Calculated properties

LaFe$_4$Al$_8$ [I4/mmm] was studied in HISS, where its density of electronic states g(E) within roughly 0.4 eV on either side of the Fermi level equals 0.242 states/eV per atom, its spin polarization around the Fermi energy equals -11.79 % and its largest atomic spin magnetic moment equals 2.790 μB.
A neutral native oxygen interstitial (O$_{i}$) in VNbMo$_2$O$_{10}$ [P4mm] (cell size N$_{atoms}$ = 28) was studied in DFT (r2SCAN), where its density of electronic states g(E) within roughly 0.4 eV on either side of the Fermi level equals 0.020 states/eV per atom, its cell spin magnetic moment equals 2 μB, its largest atomic spin magnetic moment equals 0.717 μB and its spin polarization around the Fermi energy equals 66.15 %.
A neutral Ag-on-Al antisite in Zr2AgAl2 [P4/mbm] (40-atom cell) was studied in DFT (r2SCAN), where its density of electronic states g(E) within roughly 0.4 eV on either side of the Fermi level equals 0.479 states/eV per atom.
Cobalt replacing palladium (Co$_{Pd}$) in Pd$_2$Sn$_4$Sb [R$\bar{3}$m] (1 out of 8) was studied in HISS, where its density of electronic states g(E) within roughly 0.4 eV on either side of the Fermi level equals 0.377 states/eV per atom.
Pd$_6$Cu$_5$Ge [Immm] was studied in DFT (r2SCAN), where its density of electronic states g(E) within roughly 0.4 eV on either side of the Fermi level equals 0.270 states/eV per atom.
A neutral Mo vacancy (site 3 of 3) in TiMo3C2N2 [P3m1] (32-atom cell) was studied in hybrid DFT (HSE06), where its density of electronic states g(E) within roughly 0.4 eV on either side of the Fermi level equals 0.222 states/eV per atom, its spin polarization around the Fermi energy equals 1.17 %, its cell spin magnetic moment equals 3.466 μB and its largest atomic spin magnetic moment equals 0.464 μB.
Within HISS, TaRhCoZn [I$\bar{4}$m2] is found to have a density of electronic states g(E) within roughly 0.4 eV on either side of the Fermi level of 0.244 states/eV per atom.
Within DFT (r2SCAN), TaMnPt$_2$ [P4/mmm] (remark: doubtful: the average over energy may be far from the value at the Fermi level itself, and can even change the other way) is found to have a density of electronic states g(E) within roughly 0.4 eV on either side of the Fermi level of 0.390 states/eV per atom and a spin polarization around the Fermi energy of -38.38 %.
Tungsten replacing copper (W$_{Cu}$) in tetra-auricupride (AuCu) (1 out of 16) was studied in DFT (PBEsol), where its density of electronic states g(E) within roughly 0.4 eV on either side of the Fermi level equals 0.382 states/eV per atom.
Br substituting for O in rutile VO2 [P42/mnm] (1 in 16) was studied in DFT (PBEsol), where its density of electronic states g(E) within roughly 0.4 eV on either side of the Fermi level equals 0.525 states/eV per atom, its spin polarization around the Fermi energy equals 59.83 %, its cell spin magnetic moment equals 6.994 μB and its largest atomic spin magnetic moment equals 1.140 μB.
BaMgAg2In2 [P-3m1] was studied in DFT (LDA), where its density of electronic states g(E) within roughly 0.4 eV on either side of the Fermi level equals 0.483 states/eV per atom.
Ba$_2$RuRhGe$_2$ [P$\bar{4}$m2] was studied in DFT (PBEsol), where its density of electronic states g(E) within roughly 0.4 eV on either side of the Fermi level equals 0.585 states/eV per atom.